Crystal, Case, Method, Remark, Result
cubic yttrium oxide, "Al–Hf complex (Al_Y–Hf_Y), charge +1, on the Y site with 6 O at 2.25 to 2.33 Å and the Y site with 6 O at 2.28 Å, atom: O with 1 Hf at 2.05 Å and 2 Y at 2.21 to 2.26 Å, 2.0 Å from the defect", HSE06 ΔSCF on r2SCAN geometries, such values missed their lab check, ΔBE(O 1s) vs. defect-free bulk 0.06 eV
"Si0.5Ge0.5(100) surface with OH bound to the Si atom and H to the Ge atom of each dimer, on alternating sides of the row", "O atom (in C5H2F6O2; bonded to H and C; donating an H bond to O) of reacted hexafluoroacetylacetone (enol) (inserted into a surface Ge-Si bond), coverage 0.82 per nm²", PBEsol ΔSCF on r2SCAN+rVV10 geometries, not checked against measurements; one random arrangement of the alloy; other products may be lower, "O 1s XPS binding-energy shift w.r.t. O bonded to H and C in gas-phase 1,1,1,5,5,5-hexafluoro-2,4-pentanedione (Hhfac) -2.62 eV"
orthorhombic Hf0.5Zr0.5O2(100) on amorphous Al2O3, added O atom (bonded to 1 O at 1.45 Å and 1 Al at 1.81 Å with an angle of 96°; 4.1 Å into the amorphous Al2O3 from the interface) at interstitial O (charge 0; 4.1 Å into the amorphous Al2O3 from the interface) in a stack, HSE06 ΔSCF, atoms' shifts narrowly missed their lab check; one small model of the interface; the alloy is an ordered stand-in; a lower structure may be missing; includes this model's interface dipole, ΔE_B(O 1s) relative to the mean defect-free o-Hf0.5Zr0.5O2 line 2.33 eV
AlN(10-10) surface with every topmost Al capped by one NH2 and every topmost N by one H, "O atom (bonded to Mo; accepting an H bond from N; one of 2 alike) of intact adsorbed MoO2Cl2, coverage 1.08 per nm²", PBEsol ΔSCF on r2SCAN+rVV10 geometries, "not checked against measurements; less sure, as electrons probably drifted into a level that the hole pulls down", chemical shift ΔE_b of the oxygen 1s binding energy relative to oxygen bonded to molybdenum in MoO2Cl2 vapour -3.69 eV
"MgO(111) (hydroxylated, bridging OH: 13.1 nm⁻²)", "O atom (in C5H5MgO3; bonded to 2 O) of the adsorbed product of the step O-Mg(C5H5)* + O3 → O-Mg(C5H5O3)* (earlier: MgCp2 binds at O-H and loses Cp as CpH), coverage 1.09 per nm²", HSE06 ΔSCF on r2SCAN+rVV10 geometries, "not checked against measurements; the product may have lower forms; less sure, as electrons probably drifted into a level that the hole pulls down", core-level shift of O 1s with respect to the O bonded to 2 O in gaseous O3 -10.25 eV
low-cristobalite SiO2 (101) facet terminated by single silanols at 4.9/nm², "O atom (in C5H5FeO3; bonded to O and C; one of 2 alike) of the adsorbed product of the step O-Fe(C5H5)* + O3 → O-Fe(C5H5O3)* (earlier: FeCp2 binds at O-H and loses Cp as CpH), coverage 0.61 per nm²", r2SCAN ΔSCF on r2SCAN+rVV10 geometries, "not checked against measurements; the product may have lower forms; less sure, as electrons probably drifted into a level that the hole pulls down", O 1s core-level shift with respect to O bound to another O in gaseous O3 -2.70 eV; final-state term of the O 1s CLS (ref. O bound to O in gas-phase O3) -1.71 eV
bare Ru(0001), "O atom (bonded to N, and to Ru of the surface) of intact adsorbed Co(CO)3(NO), coverage 0.99 per nm²", PBEsol ΔSCF on r2SCAN+rVV10 geometries, "not checked against measurements; partly dissociated, with a bond stretched by over 18%", O 1s binding energy shift relative to O bonded to N in gas-phase Co(CO)3(NO) (work function of the adsorbate-free surface added) -4.41 eV
TiN(001)/a-HfO2/TiN(001) stack, O atom (bonded to 3 Hf at 2.01 to 2.20 Å; 3.1 Å from the defect's centre; 4.3 Å into the amorphous HfO2 from the electrode's outer plane) at interstitial N (2.2 Å into the amorphous HfO2 from the electrode's outer plane) in a stack, r2SCAN ΔSCF, "atoms' shifts narrowly missed their lab check; one small model of the interface; the stack has a lower, rebuilt form; includes a wider rearrangement of the stack", ΔE_B(O 1s) relative to the same atom in the defect-free system -1.18 eV
bare TiN(100), "O atom (in C9H21O3Ti; bonded to C and Ti, and to Ti of the surface; one of 3 alike) of the adsorbed product of the step Ti(OiPr)4 → Ti(OiPr)3* + OiPr*, coverage 0.86 per nm²", RPBE ΔSCF on r2SCAN+rVV10 geometries, not checked against measurements; not fully relaxed in its magnetic state; the product may have lower forms; the hole is probably overscreened in this small cell, "core-level O 1s binding-energy shift (relative to O bonded to C and Ti in gaseous Ti(OiPr)4, after adding the adsorbate-free surface's work function) -1.34 eV"
"metal-insulator-metal stack (amorphous HfO2, TaN(001) electrodes, O excess of 4.8 atoms/nm²)", O atom (bonded to 1 Si at 1.64 Å and 2 Hf at 2.08 to 2.20 Å; bonded to the added Si; 4.3 Å into the amorphous HfO2 from the electrode's outer plane) at Si on Hf's site (3.0 Å into the amorphous HfO2 from the electrode's outer plane) in a stack, LAK ΔSCF on r2SCAN geometries, "atoms' shifts narrowly missed their lab check; one small model of the interface; the stack has a lower, rebuilt form; includes a wider rearrangement of the stack", ΔE_B(O 1s) relative to the same atom in the defect-free system 1.10 eV
amorphous Ga-Zn mixed oxide with a molar Ga-to-Zn ratio of 2:1, "O atom (neighbours Ga at 1.82 Å (which has 4 O), Ga at 1.84 Å (4 O), Zn at 2.05 Å (4 O)), defect-free, quenched sample 4", r2SCAN ΔSCF, not checked against measurements; a learned potential made the glass, O 1s core-level shift (CLS) from the mean O binding energy in the pristine film -0.07 eV
a-HfO2/a-SiO2 stack, O atom (bonded to 3 Hf at 2.00 to 2.29 Å; 2.4 Å from the defect's centre; 1.7 Å into the amorphous HfO2 from the interface) at interstitial H (charge -1; 0.4 Å into the amorphous SiO2 from the interface) in a stack, PBEsol ΔSCF on HSE06 geometries, atoms' shifts narrowly missed their lab check; one small model of the interface; includes a wider rearrangement of the stack; not converged with the cell's size, "O 1s core-level shift with respect to the mean binding energy in the interior of a-HfO2 without the defect -0.71 eV; O 1s ΔBE (initial-state part, ref. mean BE inside a-HfO2 without the defect) -0.68 eV"